{"compound": "Ta3CsO8", "space_group": "No. 167", "system": "temperature: 300, mass of: Cs, mass: 300.0", "method": "Boltzmann equation in r2SCAN, with Cs's mass set to 300", "wave-like tunneling fraction of the lattice thermal conductivity at 300 K from the Boltzmann transport equation in r2SCAN with the mass of one element altered [%]": 10.97, "four-phonon contribution to the total scattering rate of heat-carrying phonons at 300 K with one element's mass modified (BTE, r2SCAN) [%]": 6.7, "phonon mean free path at 50% cumulative lattice thermal conductivity at 300 K (BTE, r2SCAN, one element's mass changed) [nm]": 45.6, "a-axis lattice thermal conductivity κ_lat at 300 K with mass substitution on one element (r2SCAN, phonon BTE) [W/m-K]": 1.21, "b-axis lattice thermal conductivity at 300 K (BTE, r2SCAN) with the atomic mass of one element changed [W/m-K]": 1.21, "c-axis lattice thermal conductivity at 300 K from the Boltzmann transport equation in r2SCAN with the atomic mass of one element altered [W/m-K]": 2.47}
{"compound": "HfCl2", "space_group": "No. 194", "method": "r2SCAN+rVV10", "crystallographic density Dx [g/cm3]": 6.66, "formation energy ΔEcp relative to the most competing phases [meV atom⁻¹]": 15, "cohesive energy of the solid [eV atom⁻¹]": 4.97}
{"compound": "HfSF", "space_group": "No. 198", "method": "r2SCAN", "remark": "only rough, in a semimetal", "Ep,mid/Ep,max of the three principal plasma energies": 1}
{"compound": "MgBa3GeN4", "space_group": "No. 52", "method": "r2SCAN", "bulk elastic modulus [GPa]": 71}
{"compound": "MgAg2Te2", "space_group": "No. 164", "method": "r2SCAN+rVV10", "crystallographic density Dx [g/cm3]": 6.63, "cohesive energy of the solid [eV atom⁻¹]": 3.05}
{"compound": "Ti3Mg2C2O3", "space_group": "No. 166", "method": "r2SCAN", "rigidity modulus [GPa]": 140, "elastic modulus (E) [GPa]": 342}
{"compound": "Sn2ZnO3", "space_group": "No. 44", "method": "DD-r2SCANH with spin-orbit coupling", "calculated bandgap [eV]": 2.75}
{"compound": "MnP-type NiGe", "method": "r2SCAN with the coupling to phonons", "Sommerfeld constant from r2SCAN with any spin-orbit coupling correction included [mJ/(mol K²)]": 1.61}